Computed values

With RPBE//rev-vdW-DF2, we obtain for the reaction CHCCHO* → CHCCH* + O* on Rh(100) an activation barrier from the adsorbed reactant of 1.15 eV and an energy of the transition state relative to the gas-phase reactant of -1.54 eV.
Calculations on Ge–O bond cleavage of the Ge(GeH₃)₂(OH)–OGeH₃ cluster (native GeOx model) by HCl in water (explicit solvation by 3 extra waters, 1 molar etchant in preassociated form, associative channel) with LC-ωPBE-D3(BJ)/SMD//B3LYP-D4 (remark: this method missed its lab check; in ωB97M-V/SMD it lies below a neighboring minimum, so is no barrier from that side) yield a Gibbs energy of the second transition state relative to the separated reactants (Ge-O breaks, 25 °C) of 7.3 kJ/mol.
With DFT-HSE06, we obtain for an O monovacancy next to Cl replacing O in zircon-type HfO₄Si (lowest-energy structure on the migration pathway) (remark: not checked against measurements) a relaxation volume (charge +1, Fermi level at the valence band top) of 5.8 Å³ and a relaxation volume (charge +1, Fermi level at the conduction band bottom) of 9.7 Å³.
With RPBE ΔSCF on r2SCAN+rVV10 geometries, we obtain for a Br atom (bonded to 2 Ti of the surface) of adsorbed atomic Br on clean (001)-oriented C54 TiSi₂ surface (θ = 0.64 nm⁻²) (remark: not checked against measurements; the thin slab distorts; the surface is metastable, as it has a lower form; includes a rearrangement of the slab; a bond of the surface opens) a core-level Br 3d5/2 binding-energy shift (relative to Br bonded to H in gaseous HBr, after adding the adsorbate-free surface's work function) of -4.54 eV.
Calculations on the surface reaction SiF₃CH₃_ads → SiF₂CH₃_ads + F_ads on NiSi(010) terminated by both Ni and Si atoms (axis convention b < a < c) with harmonic transition-state theory on RPBE//rev-vdW-DF2 yield a log10 of the backward rate constant in s⁻¹ (300 °C, per site at unit coverages) of -0.2 and a log10 of the reaction probability per collision from the gas (300 °C) of -14.9.
Calculations on an O atom (bonded to 3 Ga; 3.86 Å from the defect) at an O vacancy holding one H (charge -1; as H on metal; the missing O was bonded to 3 In and 1 Ga; nearest metals Ga at 1.5 Å, In at 2.4 Å, In at 2.4 Å, In at 2.5 Å and Ga at 3.6 Å) in non-crystalline In-Ga oxide of metal composition In:Ga = 1:1 with HSE06 on r2SCAN geometries (remark: such values missed their lab check; a learned potential made the glass; it may ionize in a larger cell; metals trap two of the electrons, and in HSE06 such forms are almost never as stable as charge +1) yield a quadrupole coupling C_Q of ¹⁷O of 5.70 MHz.
With DD-PBE0 on HSE06 geometries, we obtain for Ta replacing Hf next to La replacing Hf in HfO₂ (Pca2₁) (charge -3, spin 1/2, about C1 symmetry, nucleus: O with 2 Hf at 2.03 to 2.09 Å and 1 Ta at 2.09 Å, 2.09 Å from the atom with the most spin) (remark: the electron may be partly the host's own) an isotropic ¹⁷O hyperfine coupling a of -0.64 MHz, an axial ¹⁷O hyperfine coupling b (A∥ = a + 2b) of -3.94 MHz, a quadrupole coupling eQVzz/h of ¹⁷O of 2.44 MHz and a net spin on the atom (in its Voronoi cell) of 0.038 electrons.
With optB86b-vdW, we obtain for a bilayer of GaSe-type GaInSe2 (Se-Ga-In-Se from the bottom) on ZrSe2 in AbC CaaC stacking (stacking listed bottom to top, anions in uppercase, layers strained to a common in-plane lattice constant) (remark: not checked against measurements) an electrostatic potential step (vacuum above minus below) of -105.5 mV.
With DFT-r2SCAN, we obtain for Ge on Al's site next to Y on Al's site in wurtzite AlN (P63mc) (charge +1, atom: N with 1 Ge at 1.84 Å, 2 Al at 1.88 to 1.90 Å and 1 Y at 2.19 Å, 1.8 Å from the defect) a Bader charge of N (ground state) of -2.04 e and a change in the Bader charge of N (from the perfect crystal) of 0.37 e.
With DFT-HSE06, we obtain for Y replacing La next to Y replacing La in hexagonal La₂O₃ (P3̄m1) (charge +1, spin 1/2, about Cs symmetry, nucleus: La with 7 O at 2.36 to 2.69 Å, 2.64 Å from the atom with the most spin) (remark: the isotropic part lacks core polarization) an isotropic ¹³⁹La hyperfine coupling a of -15.0 MHz and an axial ¹³⁹La hyperfine coupling b (A∥ = a + 2b) of -1.12 MHz.
With r2SCAN+rVV10, we obtain for the reaction La-O + HBr → La-Br + H-O of one molecule with one La-O bond in glassy LaAlO₃ (at one 2.45 Å bond picked for a low transition state, with the attacked La bonded to 7 O, and the leaving O to 1 Al and 2 La at angles of 96° and 122° to the bond, before the molecule comes) (remark: a learned potential made the glass) a Bader charge of the attacked La of 2.19 e and a Bader charge of the leaving O of -1.51 e.
With r2SCAN on r2SCAN+rVV10 geometries, we obtain for hexagonal 2H-MoSe₂ (P63/mmc) with Se sites 1% occupied by Br (3.2×10²⁰ dopants/cm³) (layered bulk, periodic dopants (q = 0), undoped r2SCAN+rVV10 cell, w/o SOC) (remark: not checked against measurements; one dopant per cell can't show mixed charge states) a number of free electrons per dopant of 1.